DFT results

| Crystal | System | Theory | Result | measured |
|---|---|---|---|---|
| cubic SrTaO$_{3}$ | biaxially strained by +1.5% in the (110) plane | HSE06 hybrid DFT | calculated band-gap energy 0.00 eV | - |
| stannite Cu$_{2}$CdSnS$_{4}$ | uniaxial [110] strain of -1% | SCAN0 | calculated E$_{g}$ (direct) 2.053 eV | unstrained Cu2CdSnS4 (tetragonal, I-42m): band gap 1.38 eV |